Computed values

Within MACE-MPA-0 (machine-learned potential), PbRu2Si (space group #4) (remark: without LO-TO splitting) is found to have a highest optical phonon frequency at Γ of 375 cm^-1.